Within DFT (LDA), Mo4Be3B5 [P63/mmc] is found to have a modulus of rigidity of 216 GPa and a Young's modulus E of 520 GPa.
Zr5Pt2In4 [Pnnm] was studied in DFT (r2SCAN), where its modulus of rigidity equals 53 GPa and its Young's modulus E equals 139 GPa.
Within DFT (r2SCAN), Cd2ZnBeTe4 [I-4] is found to have a modulus of rigidity of 21 GPa and a Young's modulus E of 56 GPa.
Within DFT (r2SCAN), Al12C3N8 [R3m] is found to have a modulus of rigidity of 127 GPa and a Young's modulus E of 313 GPa.
Within DFT (r2SCAN), Nb2Se3 [P21/m] is found to have a modulus of rigidity of 44 GPa and a Young's modulus E of 109 GPa.
Within DFT (r2SCAN), InIrO4 [P21/c] is found to have a modulus of rigidity of 85 GPa and a Young's modulus E of 224 GPa.
Zr5Ge4 [P41212] was studied in DFT (r2SCAN), where its modulus of rigidity equals 78 GPa and its Young's modulus E equals 196 GPa.
Nb2BS2 [R-3m] was studied in r²SCAN+rVV10, where its modulus of rigidity equals 50 GPa and its Young's modulus E equals 122 GPa.
Ba2MgH6 [P-3m1] was studied in r²SCAN+rVV10, where its modulus of rigidity equals 31 GPa and its Young's modulus E equals 73 GPa.
Within DFT (PBEsol), CaY4AgSiBi [Fmmm] is found to have a modulus of rigidity of 34 GPa and a Young's modulus E of 87 GPa.
RaCdSiTe4 [Ama2] was studied in r²SCAN+rVV10, where its modulus of rigidity equals 12 GPa and its Young's modulus E equals 32 GPa.
Within DFT (r2SCAN), V2O5 [Ama2] is found to have a modulus of rigidity of 32 GPa and a Young's modulus E of 78 GPa.
In2Zr5Te8 [C2/m] was studied in r²SCAN+rVV10, where its modulus of rigidity equals 27 GPa and its Young's modulus E equals 68 GPa.
Within DFT (r2SCAN), LuNiGa4 [Cmcm] is found to have a modulus of rigidity of 53 GPa and a Young's modulus E of 136 GPa.
BeHf5N3 [P3m1] was studied in DFT (r2SCAN), where its modulus of rigidity equals 132 GPa and its Young's modulus E equals 323 GPa.
Cd4Al6O13 [R-3] was studied in DFT (r2SCAN), where its modulus of rigidity equals 50 GPa and its Young's modulus E equals 132 GPa.
Within DFT (r2SCAN), SrCa2GeS4 [Pm] is found to have a modulus of rigidity of 30 GPa and a Young's modulus E of 75 GPa.
Cu3P4S3I3 [Pnma] was studied in r²SCAN+rVV10, where its modulus of rigidity equals 12 GPa and its Young's modulus E equals 30 GPa.
Within DFT (PBEsol), RbAgTe [P213] is found to have a modulus of rigidity of 4 GPa and a Young's modulus E of 11 GPa.
Within DFT (r2SCAN), Ta3W4C2 [I4/mmm] is found to have a modulus of rigidity of 149 GPa and a Young's modulus E of 383 GPa.
β-NaFeO2-type MgSnN2 was studied in DFT (r2SCAN), where its modulus of rigidity equals 67 GPa and its Young's modulus E equals 171 GPa.
RbNaLi6Si8O20 [P1] was studied in r²SCAN+rVV10, where its modulus of rigidity equals 29 GPa and its Young's modulus E equals 72 GPa.
Within DFT (r2SCAN), Zr4C2SCl3 [P-3m1] is found to have a modulus of rigidity of 28 GPa and a Young's modulus E of 70 GPa.
Within DFT (r2SCAN), Ba3Y2Ag2O5Te2 [Cmc21] is found to have a modulus of rigidity of 32 GPa and a Young's modulus E of 84 GPa.